Computed values

DFT (PBEsol) gives antipolar orthorhombic (Pbca) HfO2 with Al on 6.25% of the cation sites, compensating vacancies on 1.56% of the O sites and uncompensated vacancies on 1.56% of the O sites (stress-free, one quasi-random Hf30Al2O62 cell) (remark: not checked against measurements) a smallest pseudocubic lattice constant of 4.980 angstrom, an intermediate edge length of the pseudocubic cell of 5.013 angstrom and a longest pseudocubic lattice parameter of 5.185 angstrom.

r2SCAN+rVV10 predicts that tetragonal (P42/nmc) ZrO2 with La on 12.5% of the cation sites and compensating vacancies on 3.12% of the O sites (clamped to the polar phase's (111) plane at +2% biaxial strain, in its own lowest orientation, one quasi-random Zr28La4O62 cell) (remark: not checked against measurements; the tetragonal cell is distorted, and is tetragonal only on average) has a smallest pseudocubic lattice constant of 5.202 angstrom, an intermediate edge length of the pseudocubic cell of 5.204 angstrom and a longest pseudocubic lattice parameter of 5.274 angstrom.

HSE06 hybrid DFT gives vacancy-compensated Ca-doped HfO₂ (monoclinic, P21/c) with 9.38% Ca on cation sites and 4.69% vacancies on O sites (cell and ions relaxed to zero stress, single Hf₂₉Ca₃O₆₁ SQS cell) (remark: not checked against measurements) a smallest pseudocubic lattice constant of 5.167 angstrom, an intermediate edge length of the pseudocubic cell of 5.200 angstrom and a longest pseudocubic lattice parameter of 5.316 angstrom.

DFT-LDA predicts that the P21/c monoclinic phase of HfO₂ with Ce dopants occupying 12.5% of cation sites (on a (001) polar-phase template at 0% epitaxial strain, in its own energetically favored orientation, one Hf₂₈Ce₄O₆₄ quasirandom configuration) (remark: not checked against measurements) has a smallest pseudocubic lattice constant of 5.032 angstrom, an intermediate edge length of the pseudocubic cell of 5.218 angstrom and a longest pseudocubic lattice parameter of 5.259 angstrom.

DFT (PBEsol) gives polar orthorhombic (Pca21) HfO2 with Ce on 6.25% of the cation sites (clamped to the polar phase's (001) plane at -3% biaxial strain, in its own lowest orientation, one quasi-random Hf30Ce2O64 cell) (remark: not checked against measurements) a smallest pseudocubic lattice constant of 4.894 angstrom, an intermediate edge length of the pseudocubic cell of 5.090 angstrom and a longest pseudocubic lattice parameter of 5.307 angstrom.

DFT (PBEsol) gives vacancy-compensated Al-doped ZrO₂ (monoclinic, P21/c) with 12.5% Al on cation sites and 3.12% vacancies on O sites (cell and ions relaxed to zero stress, single Zr₂₈Al₄O₆₂ SQS cell) (remark: not checked against measurements) a smallest pseudocubic lattice constant of 5.066 angstrom, an intermediate edge length of the pseudocubic cell of 5.175 angstrom and a longest pseudocubic lattice parameter of 5.254 angstrom.

r2SCAN+rVV10 predicts that the non-polar Pbcn phase of HfO₂ with 6.25% of the cations replaced by Al and 1.56% of the O sites vacant for charge compensation (cell and ions relaxed to zero stress, single Hf₃₀Al₂O₆₃ SQS cell) (remark: not checked against measurements) has a smallest pseudocubic lattice constant of 4.892 angstrom, an intermediate edge length of the pseudocubic cell of 5.171 angstrom and a longest pseudocubic lattice parameter of 5.657 angstrom.

r2SCAN meta-GGA gives antipolar orthorhombic (Pbca) Hf0.5Zr0.5O2 with Ce on 6.25% of the cation sites (clamped to the polar phase's (001) plane at -2% biaxial strain, in its own lowest orientation, one quasi-random Hf15Zr15Ce2O64 cell) (remark: not checked against measurements) a smallest pseudocubic lattice constant of 4.977 angstrom, an intermediate edge length of the pseudocubic cell of 5.180 angstrom and a longest pseudocubic lattice parameter of 5.277 angstrom.

DFT (PBEsol) gives Al-doped antipolar orthorhombic Pbca ZrO₂ with 6.25% Al on the cation sites and 1.56% charge-compensating O vacancies on the O sites (on a (001) polar-phase template at -2% epitaxial strain, in its own energetically favored orientation, one Zr₃₀Al₂O₆₃ quasirandom configuration) (remark: not checked against measurements) a smallest pseudocubic lattice constant of 4.933 angstrom, an intermediate edge length of the pseudocubic cell of 5.136 angstrom and a longest pseudocubic lattice parameter of 5.228 angstrom.

r2SCAN meta-GGA predicts that monoclinic (P21/c) ZrO2 with Bi on 12.5% of the cation sites and compensating vacancies on 3.12% of the O sites (stress-free, one quasi-random Zr28Bi4O62 cell) (remark: not checked against measurements; the monoclinic phase is strongly distorted) has a smallest pseudocubic lattice constant of 5.214 angstrom, an intermediate edge length of the pseudocubic cell of 5.241 angstrom and a longest pseudocubic lattice parameter of 5.438 angstrom.

DFT (PBEsol) predicts that Ta-doped t-ZrO₂ (P42/nmc) with 12.5% of cation sites substituted and 3.12% of cation sites vacant for charge compensation (cell and ions relaxed to zero stress, single Zr₂₇Ta₄O₆₄ SQS cell) (remark: not checked against measurements) has a smallest pseudocubic lattice constant of 5.060 angstrom, an intermediate edge length of the pseudocubic cell of 5.068 angstrom and a longest pseudocubic lattice parameter of 5.181 angstrom.

r2SCAN meta-GGA gives tetragonal P42/nmc Hf₀.₅Zr₀.₅O₂ with Gd substituting 6.25% of the cation sites and charge-compensating vacancies on 1.56% of the O sites (cell and ions relaxed to zero stress, single Hf₁₅Zr₁₅Gd₂O₆₃ SQS cell) (remark: not checked against measurements; the tetragonal cell has distorted in this method) a smallest pseudocubic lattice constant of 5.112 angstrom, an intermediate edge length of the pseudocubic cell of 5.116 angstrom and a longest pseudocubic lattice parameter of 5.199 angstrom.

DFT (PBEsol) predicts that HfO₂, tetragonal, S.G. P42/nmc, cation sites 6.25% In and 6.25% Nb (cell and ions relaxed to zero stress, single Hf₂₈In₂Nb₂O₆₄ SQS cell) (remark: not checked against measurements; the tetragonal cell is distorted, and is tetragonal only on average) has a smallest pseudocubic lattice constant of 5.061 angstrom, an intermediate edge length of the pseudocubic cell of 5.065 angstrom and a longest pseudocubic lattice parameter of 5.194 angstrom.

DFT (PBEsol) gives La-W co-doped m-HfO₂ (P21/c), 6.25 cat% La and 3.12 cat% W (cell and ions relaxed to zero stress, single Hf₂₉La₂WO₆₄ SQS cell) (remark: not checked against measurements) a smallest pseudocubic lattice constant of 5.135 angstrom, an intermediate edge length of the pseudocubic cell of 5.207 angstrom and a longest pseudocubic lattice parameter of 5.303 angstrom.

DFT (PBEsol) gives Ti-alloyed polar Pca2₁ Hf₀.₅Zr₀.₅O₂ with Ti on 6.25% of cation sites (on a (111) polar-phase template at -1% epitaxial strain, in its own energetically favored orientation, one Hf₁₅Zr₁₅Ti₂O₆₄ quasirandom configuration) (remark: not checked against measurements) a smallest pseudocubic lattice constant of 4.995 angstrom, an intermediate edge length of the pseudocubic cell of 5.024 angstrom and a longest pseudocubic lattice parameter of 5.209 angstrom.

r2SCAN+rVV10 predicts that tetragonal (P42/nmc) Hf0.75Zr0.25O2 with uncompensated vacancies on 4.69% of the O sites (stress-free, one quasi-random Hf24Zr8O61 cell) (remark: not checked against measurements) has a smallest pseudocubic lattice constant of 5.045 angstrom, an intermediate edge length of the pseudocubic cell of 5.051 angstrom and a longest pseudocubic lattice parameter of 5.164 angstrom.

HSE06 hybrid DFT predicts that tetragonal P42/nmc HfO₂ with Nd substituting 18.8% of the cation sites and charge-compensating vacancies on 4.69% of the O sites (cell and ions relaxed to zero stress, single Hf₂₆Nd₆O₆₁ SQS cell) (remark: not checked against measurements; the tetragonal cell is distorted, and is tetragonal only on average; nearer to cubic than to tetragonal) has a smallest pseudocubic lattice constant of 5.162 angstrom, an intermediate edge length of the pseudocubic cell of 5.172 angstrom and a longest pseudocubic lattice parameter of 5.192 angstrom.

DFT (PBEsol) predicts that ZrO₂, tetragonal, S.G. P42/nmc, cation sites 12.5% Sc and 12.5% Ta (cell and ions relaxed to zero stress, single Zr₂₄Sc₄Ta₄O₆₄ SQS cell) (remark: not checked against measurements) has a smallest pseudocubic lattice constant of 5.051 angstrom, an intermediate edge length of the pseudocubic cell of 5.060 angstrom and a longest pseudocubic lattice parameter of 5.175 angstrom.

HSE06 hybrid DFT gives tetragonal Hf₀.₅Zr₀.₅O₂ (P42/nmc) with cation sites 6.25% occupied by Ge and O sites 3.12% vacant, uncompensated (cell and ions relaxed to zero stress, single Hf₁₅Zr₁₅Ge₂O₆₂ SQS cell) (remark: not checked against measurements; the tetragonal cell is distorted, and is tetragonal only on average) a smallest pseudocubic lattice constant of 5.073 angstrom, an intermediate edge length of the pseudocubic cell of 5.091 angstrom and a longest pseudocubic lattice parameter of 5.209 angstrom.

DFT (PBEsol) gives tetragonal P42/nmc Hf₀.₅Zr₀.₅O₂ with Gd substituting 12.5% of the cation sites and charge-compensating vacancies on 3.12% of the O sites (on a (111) polar-phase template at -2% epitaxial strain, in its own energetically favored orientation, one Hf₁₄Zr₁₄Gd₄O₆₂ quasirandom configuration) (remark: not checked against measurements; the tetragonal cell is distorted, and is tetragonal only on average; nearer to cubic than to tetragonal) a smallest pseudocubic lattice constant of 5.090 angstrom, an intermediate edge length of the pseudocubic cell of 5.112 angstrom and a longest pseudocubic lattice parameter of 5.124 angstrom.

r2SCAN meta-GGA predicts that P21/c-phase ZrO₂ with 3.12% of the cation sites taken by La and 1.56% of the anion sites taken by Cl (cell and ions relaxed to zero stress, single Zr₃₁LaO₆₃Cl SQS cell) (remark: not checked against measurements) has a smallest pseudocubic lattice constant of 5.180 angstrom, an intermediate edge length of the pseudocubic cell of 5.278 angstrom and a longest pseudocubic lattice parameter of 5.319 angstrom.

DFT (PBEsol) gives tetragonal P42/nmc ZrO₂ with La substituting 6.25% of the cation sites and charge-compensating vacancies on 1.56% of the O sites (on a (111) polar-phase template at 0% epitaxial strain, in its own energetically favored orientation, one Zr₃₀La₂O₆₃ quasirandom configuration) (remark: not checked against measurements) a smallest pseudocubic lattice constant of 5.113 angstrom, an intermediate edge length of the pseudocubic cell of 5.116 angstrom and a longest pseudocubic lattice parameter of 5.217 angstrom.

r2SCAN+rVV10 predicts that cation–anion co-doped tetragonal HfO₂ (P42/nmc) with V on 6.25% of cation sites and N on 3.12% of anion sites (cell and ions relaxed to zero stress, single Hf₃₀V₂O₆₂N₂ SQS cell) (remark: not checked against measurements) has a smallest pseudocubic lattice constant of 5.044 angstrom, an intermediate edge length of the pseudocubic cell of 5.045 angstrom and a longest pseudocubic lattice parameter of 5.190 angstrom.

r2SCAN+rVV10 predicts that Hf₀.₅Zr₀.₅O₂, tetragonal, S.G. P42/nmc, 12.5% of cation sites occupied by Ti (cell and ions relaxed to zero stress, single Hf₁₄Zr₁₄Ti₄O₆₄ SQS cell) (remark: not checked against measurements; the tetragonal cell is distorted, and is tetragonal only on average) has a smallest pseudocubic lattice constant of 5.044 angstrom, an intermediate edge length of the pseudocubic cell of 5.047 angstrom and a longest pseudocubic lattice parameter of 5.226 angstrom.